First-principles data

In2GaP2As (Pm), neutral In vacancy (site 1 of 4), 24-atom cell by r²SCAN+D4 (remark: doubtful: the moment doesn't fit the electron count, so bands are partly filled on this k-mesh) -> net μ_spin per cell 0.852 μ_B, largest local spin magnetic moment μ_spin 0.415 μ_B
tetragonal intermetallic MnFe2Al (I4/mmm), point defect Mg_Mn, 1 out of 8 by r²SCAN (remark: doubtful) -> net μ_spin per cell 0.969 μ_B, largest local spin magnetic moment μ_spin 2.871 μ_B